Calculated properties

At the PBEsol level, Hf2AlN MAX phase (compare: mixture) shows a GGA-PBEsol bandgap Eg of 0.00 eV.
At the PBEsol level, Ca3MgSe4 (space group No. 221) (compare: mixture) shows a GGA-PBEsol bandgap Eg of 1.18 eV.
According to PBEsol, LiYMg6 (space group P-43m) (compare: mixture) has a GGA-PBEsol bandgap Eg of 0.00 eV.
At the PBEsol level, Mn2TiSi4O12 (space group P-1) (compare: mixture) shows a GGA-PBEsol bandgap Eg of 0.68 eV.
At the PBEsol level, RaZn7Sc16O32 (space group No. 215) (compare: mixture) shows a GGA-PBEsol bandgap Eg of 3.32 eV.
At the PBEsol level, ScCuSb (space group No. 216) (compare: mixture) shows a GGA-PBEsol bandgap Eg of 0.00 eV.
According to PBEsol, RaIrAl4 (space group Pmma) (compare: mixture) has a GGA-PBEsol bandgap Eg of 0.00 eV.